DFT results

1. In2TeSe, sheet: HSE06@PBE calculated Eg (direct) 1.811 eV
2. Mg2CdZn3O6 (space group Cm), uniaxial strain ε = -1.5% along [001]: HSE06@PBE calculated Eg (direct) 2.826 eV
3. W2Se3Te (space group P-3m1), +5.4% shear deformation between [1-100] and [11-20]: LDA calculated Eg (direct) 1.217 eV
4. GeBiSb3Te7 (space group P3m1): HSE06@PBE (remark: doubtful: the step to a band edge, which was taken from another method's bands, may not hold here) calculated Eg (direct) 0.402 eV
5. ScAlO3 (space group R3c), at 4 GPa: B3LYP calculated Eg (direct) 7.074 eV
6. La2ScTaO7 (space group Cmmm): HSEsol calculated Eg (direct) 4.175 eV
7. WSeTe, sheet: WC calculated Eg (direct) 1.499 eV
8. wurtzite gallium monoarsenide (space group P63mc): PBEsol0 calculated Eg (direct) 1.670 eV [experiment: GaAs (F-43m): band gap = 1.42 eV (298 K, direct)]